According to r2SCAN with half a core hole, an O atom (of a hydroxyl; neighbours In at 2.24 Å (which has 5 O), In at 2.33 Å (6 O), In at 2.37 Å (6 O), Zn at 2.49 Å (5 O); H at 0.972 Å; 0.97 Å from the defect) at interstitial H (charge +1; as a hydroxyl; nearest metals Zn at 2.5 Å, In at 2.7 Å, Zn at 2.7 Å, In at 2.8 Å and Zn at 2.8 Å) in amorphous multicomponent oxide with In, Ga and Zn cations in a mole ratio of 3:1:1 (smeared by 1 eV, energy axis anchored to the peak position measured for ZnO) (remark: such values missed their lab check; a learned potential made the glass) has an onset of the O K-edge absorption (where the cross-section reaches 0.25 Mb) of 533.62 eV, a centroid of the O K-edge absorption (over 528 to 548 eV) of 539.80 eV, a peak energy of the O K-edge absorption (1st of 4 peaks) of 535.7 eV, a peak energy of the O K-edge absorption (2nd of 4 peaks) of 538.7 eV, a peak energy of the O K-edge absorption (3rd of 4 peaks) of 541.1 eV and a peak energy of the O K-edge absorption (4th of 4 peaks) of 544.8 eV.

According to r2SCAN with a full core hole, an O atom (neighbours In at 2.16 Å (which has 6 O), In at 2.16 Å (6 O), In at 2.22 Å (5 O), In at 2.32 Å (4 O); 3.7 Å from the defect) at an O vacancy (charge 0; the missing O was bonded to 4 In; nearest metals In at 1.7 Å, In at 2.1 Å, In at 2.5 Å, In at 2.6 Å and Ga at 3.8 Å) in a-InGaO (In:Ga = 1:1) (smeared by 1 eV, energy axis anchored to the peak position measured for ZnO) (remark: such values missed their lab check; a learned potential made the glass; includes a lasting rearrangement of the glass) has an onset of the O K-edge absorption (where the cross-section reaches 0.25 Mb) of 531.46 eV, a centroid of the O K-edge absorption (over 528 to 548 eV) of 538.37 eV, a peak energy of the O K-edge absorption (1st of 3 peaks) of 533.3 eV, a peak energy of the O K-edge absorption (2nd of 3 peaks) of 536.0 eV and a peak energy of the O K-edge absorption (3rd of 3 peaks) of 540.9 eV.

According to LAK with a full core hole on r2SCAN geometries, an O atom (neighbours Zn at 2.02 Å (which has 4 O), Zn at 2.03 Å (4 O), Zn at 2.08 Å (4 O), In at 2.17 Å (6 O)) in a-InZnO (In:Zn = 1:3) (quenched sample no. 4, free of defects, convolved with a 1 eV broadening function, energies calibrated on the observed peak of ZnO) (remark: such values missed their lab check; a learned potential made the glass) has an onset of the O K-edge absorption (where the cross-section reaches 0.25 Mb) of 531.86 eV, a centroid of the O K-edge absorption (over 528 to 548 eV) of 538.27 eV, a peak energy of the O K-edge absorption (1st of 3 peaks) of 534.1 eV, a peak energy of the O K-edge absorption (2nd of 3 peaks) of 537.9 eV and a peak energy of the O K-edge absorption (3rd of 3 peaks) of 545.5 eV.

According to r2SCAN with a full core hole, an O atom (neighbours Ga at 1.80 Å (which has 4 O), Ga at 1.98 Å (5 O), In at 2.15 Å (6 O)) in amorphous InGaZnO4 (defect-free, quenched sample 6, 1 eV broadening, energy scale calibrated to ZnO's measured peak) (remark: such values missed their lab check; a learned potential made the glass) has an onset of the O K-edge absorption (where the cross-section reaches 0.25 Mb) of 532.17 eV, a centroid of the O K-edge absorption (over 528 to 548 eV) of 538.66 eV, a peak energy of the O K-edge absorption (1st of 4 peaks) of 534.1 eV, a peak energy of the O K-edge absorption (2nd of 4 peaks) of 537.5 eV, a peak energy of the O K-edge absorption (3rd of 4 peaks) of 540.6 eV and a peak energy of the O K-edge absorption (4th of 4 peaks) of 543.9 eV.

At the r2SCAN with half a core hole level, an O atom (neighbours Ga at 1.83 Å (which has 4 O), Zn at 1.96 Å (5 O), In at 2.14 Å (5 O)) in amorphous multicomponent oxide with In, Ga and Zn cations in a mole ratio of 1:2:1 (quenched sample no. 3, free of defects, convolved with a 1 eV broadening function, energies calibrated on the observed peak of ZnO) (remark: such values missed their lab check; a learned potential made the glass) shows an onset of the O K-edge absorption (where the cross-section reaches 0.25 Mb) of 531.98 eV, a centroid of the O K-edge absorption (over 528 to 548 eV) of 538.86 eV, a peak energy of the O K-edge absorption (1st of 3 peaks) of 534.1 eV, a peak energy of the O K-edge absorption (2nd of 3 peaks) of 537.0 eV and a peak energy of the O K-edge absorption (3rd of 3 peaks) of 539.8 eV.

At the LAK with a full core hole on r2SCAN geometries level, an O atom (neighbours Ga at 1.89 Å (which has 4 O), Zn at 1.98 Å (4 O), In at 2.03 Å (4 O)) in amorphous multicomponent oxide with In, Ga and Zn cations in a mole ratio of 1:1:2 (quenched sample no. 4, free of defects, convolved with a 1 eV broadening function, energies calibrated on the observed peak of ZnO) (remark: such values missed their lab check; a learned potential made the glass) shows an onset of the O K-edge absorption (where the cross-section reaches 0.25 Mb) of 531.28 eV, a centroid of the O K-edge absorption (over 528 to 548 eV) of 538.45 eV, a peak energy of the O K-edge absorption (1st of 2 peaks) of 535.3 eV and a peak energy of the O K-edge absorption (2nd of 2 peaks) of 546.7 eV.

At the LAK with a full core hole on r2SCAN geometries level, the O atom (of those within 4 Å) whose 1s level changes most at an O vacancy (charge 0) in amorphous multicomponent oxide with In, Ga and Zn cations in a mole ratio of 2:1:1 (remark: such values missed their lab check; a learned potential made the glass; some sites may ionize in a larger cell; some sites include a lasting rearrangement of the glass) shows an onset of the O K-edge absorption (where the cross-section reaches 0.25 Mb, with 1 eV broadening, calibrated to ZnO's measured peak, mean over 16 sites) of 531.33 eV, an onset of the O K-edge absorption (where the cross-section reaches 0.25 Mb, with 1 eV broadening, calibrated to ZnO's measured peak, lowest of 16 sites) of 530.45 eV, an onset of the O K-edge absorption (where the cross-section reaches 0.25 Mb, with 1 eV broadening, calibrated to ZnO's measured peak, highest of 16 sites) of 532.01 eV, a scatter (1σ) of the onset of the O K-edge absorption (over 16 sites) of 0.39 eV, an onset of the O K-edge absorption (where the cross-section reaches 0.25 Mb, with 1 eV broadening, calibrated to ZnO's measured peak, mean over the 3 sites where it's bonded to 2 In and 1 Ga) of 531.62 eV and an onset of the O K-edge absorption (where the cross-section reaches 0.25 Mb, with 1 eV broadening, calibrated to ZnO's measured peak, mean over the 4 sites where it's bonded to 2 In and 1 Zn) of 530.91 eV.

At the r2SCAN with a full core hole level, an O atom (neighbours Ga at 1.86 Å (which has 4 O), Zn at 1.96 Å (4 O), In at 2.15 Å (6 O); 2.49 Å from the defect) at an O vacancy (charge +2; the missing O was bonded to 1 Ga and 3 Zn; nearest metals Zn at 2.1 Å, Ga at 2.3 Å, Zn at 2.5 Å, Zn at 2.6 Å and Zn at 3.1 Å) in amorphous multicomponent oxide with In, Ga and Zn cations in a mole ratio of 1:3:6 (smeared by 1 eV, energy axis anchored to the peak position measured for ZnO) (remark: such values missed their lab check; a learned potential made the glass; includes a lasting rearrangement of the glass) shows an onset of the O K-edge absorption (where the cross-section reaches 0.25 Mb) of 531.80 eV, a centroid of the O K-edge absorption (over 528 to 548 eV) of 538.53 eV, a peak energy of the O K-edge absorption (1st of 3 peaks) of 533.3 eV, a peak energy of the O K-edge absorption (2nd of 3 peaks) of 535.7 eV and a peak energy of the O K-edge absorption (3rd of 3 peaks) of 545.8 eV.

At the r2SCAN with half a core hole level, an O atom (neighbours In at 2.10 Å (which has 5 O), In at 2.10 Å (5 O), In at 2.19 Å (5 O), In at 2.60 Å (6 O)) in amorphous In-Ga-Zn oxide (In:Ga:Zn = 5:1:6) (defect-free, quenched sample 1, 1 eV broadening, energy scale calibrated to ZnO's measured peak) (remark: such values missed their lab check; a learned potential made the glass) shows an onset of the O K-edge absorption (where the cross-section reaches 0.25 Mb) of 531.16 eV, a centroid of the O K-edge absorption (over 528 to 548 eV) of 538.50 eV, a peak energy of the O K-edge absorption (1st of 4 peaks) of 533.0 eV, a peak energy of the O K-edge absorption (2nd of 4 peaks) of 537.7 eV, a peak energy of the O K-edge absorption (3rd of 4 peaks) of 539.7 eV and a peak energy of the O K-edge absorption (4th of 4 peaks) of 542.5 eV.

According to r2SCAN with a full core hole, an O atom (neighbours Ga at 1.88 Å (which has 4 O), Ga at 1.91 Å (4 O), In at 2.19 Å (5 O), In at 2.55 Å (6 O); 2.25 Å from the defect) at an O vacancy (charge +2; the missing O was bonded to 4 In and 1 Ga; nearest metals Ga at 2.2 Å, In at 2.2 Å, In at 2.4 Å, In at 2.5 Å and In at 2.6 Å) in a-InGaO (In:Ga = 3:1) (smeared by 1 eV, energy axis anchored to the peak position measured for ZnO) (remark: such values missed their lab check; a learned potential made the glass; includes a lasting rearrangement of the glass) has an onset of the O K-edge absorption (where the cross-section reaches 0.25 Mb) of 532.43 eV, a centroid of the O K-edge absorption (over 528 to 548 eV) of 538.49 eV, a peak energy of the O K-edge absorption (1st of 2 peaks) of 534.2 eV and a peak energy of the O K-edge absorption (2nd of 2 peaks) of 538.7 eV.

At the LAK with a full core hole on r2SCAN geometries level, an O atom (neighbours In at 1.97 Å (which has 5 O), In at 2.08 Å (6 O), In at 2.12 Å (6 O); 3.8 Å from the defect) at an O vacancy (charge +2; the missing O was bonded to 3 In and 1 Zn; nearest metals In at 2.1 Å, Zn at 2.5 Å, In at 2.6 Å, In at 2.6 Å and In at 3.5 Å) in a-InZnO (In:Zn = 1:1) (smeared by 1 eV, energy axis anchored to the peak position measured for ZnO) (remark: such values missed their lab check; a learned potential made the glass; includes a lasting rearrangement of the glass) shows an onset of the O K-edge absorption (where the cross-section reaches 0.25 Mb) of 530.99 eV, a centroid of the O K-edge absorption (over 528 to 548 eV) of 538.51 eV, a peak energy of the O K-edge absorption (1st of 3 peaks) of 533.3 eV, a peak energy of the O K-edge absorption (2nd of 3 peaks) of 538.2 eV and a peak energy of the O K-edge absorption (3rd of 3 peaks) of 544.2 eV.

At the LAK with a full core hole on r2SCAN geometries level, an O atom (neighbours Ga at 1.87 Å (which has 4 O), Ga at 1.89 Å (4 O), Ga at 1.90 Å (5 O); 2.65 Å from the defect) at an O vacancy (charge 0; the missing O was bonded to 3 Ga; nearest metals Ga at 1.5 Å, Ga at 1.6 Å, Ga at 2.5 Å, Ga at 3.3 Å and Ga at 3.3 Å) in amorphous form of Ga2O3 (smeared by 1 eV, energy axis anchored to the peak position measured for ZnO) (remark: such values missed their lab check; a learned potential made the glass) shows an onset of the O K-edge absorption (where the cross-section reaches 0.25 Mb) of 532.86 eV, a centroid of the O K-edge absorption (over 528 to 548 eV) of 538.75 eV, a peak energy of the O K-edge absorption (1st of 4 peaks) of 534.6 eV, a peak energy of the O K-edge absorption (2nd of 4 peaks) of 539.5 eV, a peak energy of the O K-edge absorption (3rd of 4 peaks) of 541.9 eV and a peak energy of the O K-edge absorption (4th of 4 peaks) of 546.2 eV.

According to r2SCAN with a full core hole, an O atom (neighbours Ga at 1.81 Å (which has 4 O), Ga at 1.92 Å (5 O), In at 2.18 Å (6 O)) in amorphous multicomponent oxide with In, Ga and Zn cations in a mole ratio of 2:2:1 (quenched sample no. 1, free of defects, convolved with a 1 eV broadening function, energies calibrated on the observed peak of ZnO) (remark: such values missed their lab check; a learned potential made the glass) has an onset of the O K-edge absorption (where the cross-section reaches 0.25 Mb) of 532.29 eV, a centroid of the O K-edge absorption (over 528 to 548 eV) of 538.25 eV, a peak energy of the O K-edge absorption (1st of 2 peaks) of 535.8 eV and a peak energy of the O K-edge absorption (2nd of 2 peaks) of 543.9 eV.

At the r2SCAN with a full core hole level, an O atom (neighbours Zn at 1.95 Å (which has 4 O), In at 2.03 Å (5 O), In at 2.09 Å (5 O)) in amorphous multicomponent oxide with In, Ga and Zn cations in a mole ratio of 3:1:2 (quenched structure 4 without defects, reorganized into a lower-energy form, spectrum broadened by 1 eV, energy scale aligned using the measured ZnO peak) (remark: such values missed their lab check; a learned potential made the glass) shows an onset of the O K-edge absorption (where the cross-section reaches 0.25 Mb) of 531.13 eV, a centroid of the O K-edge absorption (over 528 to 548 eV) of 538.46 eV, a peak energy of the O K-edge absorption (1st of 3 peaks) of 532.9 eV, a peak energy of the O K-edge absorption (2nd of 3 peaks) of 535.8 eV and a peak energy of the O K-edge absorption (3rd of 3 peaks) of 544.7 eV.

According to LAK with a full core hole on r2SCAN geometries, an O atom (neighbours Ga at 1.84 Å (which has 4 O), Ga at 1.90 Å (5 O), Zn at 1.96 Å (5 O)) in amorphous In-Ga-Zn oxide (In:Ga:Zn = 2:1:2) (defect-free, quenched sample 3, 1 eV broadening, energy scale calibrated to ZnO's measured peak) (remark: such values missed their lab check; a learned potential made the glass) has an onset of the O K-edge absorption (where the cross-section reaches 0.25 Mb) of 532.63 eV, a centroid of the O K-edge absorption (over 528 to 548 eV) of 538.85 eV, a peak energy of the O K-edge absorption (1st of 4 peaks) of 534.6 eV, a peak energy of the O K-edge absorption (2nd of 4 peaks) of 536.5 eV, a peak energy of the O K-edge absorption (3rd of 4 peaks) of 542.3 eV and a peak energy of the O K-edge absorption (4th of 4 peaks) of 545.1 eV.

According to LAK with a full core hole on r2SCAN geometries, an O atom (of a hydroxyl; neighbours In at 2.11 Å (which has 5 O), In at 2.15 Å (5 O); H at 0.990 Å; 0.99 Å from the defect) at interstitial H (charge +1; as a hydroxyl; nearest metals In at 2.6 Å, In at 2.6 Å, In at 2.7 Å, In at 3.2 Å and In at 3.5 Å) in amorphous multicomponent oxide with In, Ga and Zn cations in a mole ratio of 4:1:1 (smeared by 1 eV, energy axis anchored to the peak position measured for ZnO) (remark: such values missed their lab check; a learned potential made the glass; the structure isn't a minimum in HSE06) has an onset of the O K-edge absorption (where the cross-section reaches 0.25 Mb) of 532.81 eV, a centroid of the O K-edge absorption (over 528 to 548 eV) of 539.39 eV, a peak energy of the O K-edge absorption (1st of 2 peaks) of 538.9 eV and a peak energy of the O K-edge absorption (2nd of 2 peaks) of 545.4 eV.

According to LAK with a full core hole on r2SCAN geometries, an O atom (neighbours In at 2.11 Å (which has 5 O), In at 2.11 Å (5 O), In at 2.15 Å (5 O), In at 2.30 Å (5 O)) in amorphous In2O3 (defect-free, quenched sample 3, 1 eV broadening, energy scale calibrated to ZnO's measured peak) (remark: such values missed their lab check; a learned potential made the glass) has an onset of the O K-edge absorption (where the cross-section reaches 0.25 Mb) of 531.91 eV, a centroid of the O K-edge absorption (over 528 to 548 eV) of 538.43 eV, a peak energy of the O K-edge absorption (1st of 3 peaks) of 533.5 eV, a peak energy of the O K-edge absorption (2nd of 3 peaks) of 539.4 eV and a peak energy of the O K-edge absorption (3rd of 3 peaks) of 544.4 eV.

According to LAK with a full core hole on r2SCAN geometries, an O atom (neighbours Ga at 1.88 Å (which has 4 O), In at 2.05 Å (5 O), In at 2.06 Å (5 O); 2.43 Å from the defect) at an O vacancy (charge 0; the missing O was bonded to 3 In and 1 Zn; nearest metals Zn at 1.8 Å, In at 2.1 Å, In at 2.6 Å, In at 2.7 Å and Ga at 3.1 Å) in amorphous multicomponent oxide with In, Ga and Zn cations in a mole ratio of 4:2:3 (smeared by 1 eV, energy axis anchored to the peak position measured for ZnO) (remark: such values missed their lab check; a learned potential made the glass) has an onset of the O K-edge absorption (where the cross-section reaches 0.25 Mb) of 531.33 eV, a centroid of the O K-edge absorption (over 528 to 548 eV) of 538.53 eV, a peak energy of the O K-edge absorption (1st of 5 peaks) of 532.8 eV, a peak energy of the O K-edge absorption (2nd of 5 peaks) of 534.9 eV, a peak energy of the O K-edge absorption (3rd of 5 peaks) of 537.0 eV and a peak energy of the O K-edge absorption (4th of 5 peaks) of 539.5 eV.

At the LAK with a full core hole on r2SCAN geometries level, an O atom (neighbours Ga at 1.79 Å (which has 4 O), Zn at 1.93 Å (4 O), Zn at 1.94 Å (4 O); 3.59 Å from the defect) at an O vacancy (charge +2; the missing O was bonded to 1 In, 1 Ga and 2 Zn; nearest metals Ga at 2.0 Å, Zn at 2.1 Å, Zn at 2.6 Å, In at 2.7 Å and Zn at 3.2 Å) in amorphous In-Ga-Zn oxide (In:Ga:Zn = 1:1:4) (1 eV broadening, energy scale calibrated to ZnO's measured peak) (remark: such values missed their lab check; a learned potential made the glass; includes a lasting rearrangement of the glass) shows an onset of the O K-edge absorption (where the cross-section reaches 0.25 Mb) of 532.01 eV, a centroid of the O K-edge absorption (over 528 to 548 eV) of 538.65 eV, a peak energy of the O K-edge absorption (1st of 2 peaks) of 533.6 eV and a peak energy of the O K-edge absorption (2nd of 2 peaks) of 537.5 eV.

At the r2SCAN with a full core hole level, an O atom (neighbours Zn at 1.98 Å (which has 6 O), In at 2.07 Å (6 O), In at 2.11 Å (6 O)) in amorphous multicomponent oxide with In, Ga and Zn cations in a mole ratio of 5:1:3 (quenched sample no. 1, free of defects, convolved with a 1 eV broadening function, energies calibrated on the observed peak of ZnO) (remark: such values missed their lab check; a learned potential made the glass) shows an onset of the O K-edge absorption (where the cross-section reaches 0.25 Mb) of 531.17 eV, a centroid of the O K-edge absorption (over 528 to 548 eV) of 538.19 eV, a peak energy of the O K-edge absorption (1st of 4 peaks) of 532.9 eV, a peak energy of the O K-edge absorption (2nd of 4 peaks) of 536.1 eV, a peak energy of the O K-edge absorption (3rd of 4 peaks) of 537.9 eV and a peak energy of the O K-edge absorption (4th of 4 peaks) of 541.6 eV.

According to r2SCAN with a full core hole, an O atom (neighbours Ga at 1.84 Å (which has 4 O), Ga at 1.86 Å (5 O), Zn at 1.91 Å (5 O)) in amorphous multicomponent oxide with In, Ga and Zn cations in a mole ratio of 1:3:2 (quenched sample no. 3, free of defects, convolved with a 1 eV broadening function, energies calibrated on the observed peak of ZnO) (remark: such values missed their lab check; a learned potential made the glass) has an onset of the O K-edge absorption (where the cross-section reaches 0.25 Mb) of 532.21 eV, a centroid of the O K-edge absorption (over 528 to 548 eV) of 539.01 eV, a peak energy of the O K-edge absorption (1st of 3 peaks) of 535.1 eV, a peak energy of the O K-edge absorption (2nd of 3 peaks) of 539.8 eV and a peak energy of the O K-edge absorption (3rd of 3 peaks) of 546.0 eV.